Calculated properties

compound, symmetry, case, method, remark, γ_surf [J/m2]
ScY2Zn, P4mm, "(110) surface, 7.3 Å thick film", DFT (PBEsol), -, 1.13
Hf2N5NbZr2, Imm2, "(010) surface, 6.8 Å thick film", DFT (PBEsol), -, 1.61
MoW, Amm2, "(010) surface, 8.9 Å thick film", HSE06 hybrid DFT, doubtful: it includes the strain energy of another functional's geometry, 3.57
CuGeNO, Pmc2_1, "(110) surface, 8.4 Å thick film", PET-OMAD-S (machine-learned potential), -, 1.19
HfMg2Zn3, P4/mmm, "(110) surface, 8.9 Å thick film", PET-OMAD-S (machine-learned potential), -, 1.11
Cl4MgTl2, C2/m, "(110) surface, 10.8 Å thick film", PET-MAD-S 1.6 (machine-learned potential), -, 0.20
Al2CuMgPd2Y3, Amm2, "(110) surface, 5.7 Å thick film", HSE06 hybrid DFT, doubtful: it includes the strain energy of another functional's geometry, 1.38
S3Se2Zn5, Imm2, "(100) surface, 3.9 Å thick film", DFT (PBEsol), -, 0.39
Pd4Cu, I4/mmm, "(110) surface, 3.9 Å film", r2SCAN meta-GGA, -, 1.78
S2Sc3Te2, C2/m, "(010) surface, 9.4 Å thick film", PET-OMat-S (machine-learned potential), -, 0.62
Cu3Sn, P6_3/mmc, "(10-10) surface, 4.8 Å thick film", r2SCAN meta-GGA, -, 0.84
Al2HfTi2, P4/mbm, "(100) surface, 7.4 Å thick film", r2SCAN meta-GGA, -, 2.13
Sc6FeZn5, Immm, "(001) surface, 6.9 Å film", MACE-MPA-0 (machine-learned potential), -, 1.20
Co3PdNi2, P4/mmm, "(101) surface, 7.3 Å film", HSE06 hybrid DFT, doubtful: it includes the strain energy of another functional's geometry, 1.59
rubidium nickel tribromide, P6_3/mmc, "(10-10) surface, 12.5 Å thick film", WC, not the ground state; doubtful: it includes the strain energy of another functional's geometry, 0.13
Hf2TaRu, P4/mmm, "(110) surface, 9.1 Å film", PET-MAD-S 1.6 (machine-learned potential), -, 2.29
NZr4, Cmce, "(110) surface, 8.4 Å thick film", r²SCAN+rVV10, -, 2.54
GeNbTa, Pnma, "(001) surface, 8.4 Å thick film", rev-vdW-DF2, doubtful: it includes the strain energy of another functional's geometry, 2.39
Ba2Zn, I4/mmm, "(110) surface, 11.5 Å thick film", r²SCAN+SOC, doubtful: it includes the strain energy of another functional's geometry, 0.40
IrNi3Pt3, R-3, "(10-11) surface, 11.0 Å thick film", r2SCAN meta-GGA, -, 2.24
TaIrNiZn, I-4m2, "(100) surface, 7.8 Å film", HSE06 hybrid DFT, doubtful: it includes the strain energy of another functional's geometry, 2.59
AlMoN3Zr, I4mm, "(110) surface, 4.3 Å thick film", r2SCAN meta-GGA, -, 1.32
BaTaRhO6, P312, "(11-20) surface, 10.5 Å film", PET-OMat-S (machine-learned potential), -, 0.53
PdAg2, I4/mmm, "(001) surface, 5.9 Å film", r²SCAN+SOC, -, 1.04